Simulation summary

| compound | symmetry | method | remark | formation energy [eV per atom] |
|---|---|---|---|---|
| ScAgZn2 | Fm-3m | rSCAN | - | -0.3 |
| HgGeO3 | R-3c | BEEF-vdW | - | -0.9 |
| W3N2 | R-3m | SevenNet-0 (machine-learned potential) | - | -0.2 |
| PdCoSi2 | P21 | r²SCAN | - | -0.3 |
| In5Al3P8 | Cm | PBEsol | - | -0.3 |
| Ta2ZrAsP2 | Amm2 | optB88-vdW | doubtful: it includes the strain energy of another functional's geometry | -0.9 |
| Be2ZnCdSe4 | Pc | WC | doubtful: it includes the strain energy of another functional's geometry | -0.7 |
| Zn4STe3 | Cm | PBEsol | - | -0.5 |
| Zr2PdBi3 | P-4m2 | r²SCAN | - | -0.4 |
| Ba2NiSbO6 | Fm-3m | r2SCAN-L | - | -2.0 |
| Mg2Rh2P | P4/mbm | r2SCAN+SOC | - | -0.7 |
| W2RuPt | Cmmm | r²SCAN | - | -0.1 |
| B2Al4N5P | P3m1 | revTPSS | - | -0.7 |
| Hf3Se2 | I4/mmm | HSE06 | doubtful: it includes the strain energy of another functional's geometry | -1.1 |
| Li3InAl2Se6 | I-4 | PET-MAD-S 1.6 (machine-learned potential) | - | -1.2 |
| HfZrTiSe6 | P312 | LDA | - | -1.3 |
| Cu2CdSiSe4 | I-42m | PBEsol+D3 | doubtful: it includes the strain energy of another functional's geometry | -0.3 |
| ordered Sn0.5Si0.5O2 | C222_1 | HSE06 | doubtful: it includes the strain energy of another functional's geometry | -2.2 |
| LaIr2B2C | I4/mmm | r2SCAN+rVV10 | - | -0.6 |
| TiPt3S3Se5 | Pm | LDA | doubtful: it includes the strain energy of another functional's geometry | -0.6 |
| ScPt6Cu | P4/mmm | PBEsol | - | -0.6 |
| VCuAu2 | I-4m2 | PBEsol | not the ground state | 0.1 |
| CaInAl | P-62m | rev-vdW-DF2 | doubtful: it includes the strain energy of another functional's geometry | -0.3 |
| V2GaN | P63/mmc | PET-OMAD-S (machine-learned potential) | - | -0.9 |
| LaNi4Si | Cmmm | HSE06 | - | -0.5 |
| PtPdCu6 | P4/mmm | AM05 | - | -0.1 |
| Sc2GaCu3O6 | C2/m | PBEsol | doubtful: it relaxed to a cell whose proportions differ from the given one's by over 8% | -2.1 |
| Cu3Sn4 | C2/m | LDA | doubtful: it includes the strain energy of another functional's geometry | 0.0 |
| B3 strontium monotelluride | - | LDA | doubtful: it includes the strain energy of another functional's geometry | -1.4 |
| Sc3LiIn3Si2 | P-62m | HSE06 | - | -0.5 |
| YAlIn2N4 | P-42m | PET-OMat-S (machine-learned potential) | - | -0.6 |
| ordered Zn0.2Hg0.8S0.2Te0.8 | Imm2 | r²SCAN | - | -0.3 |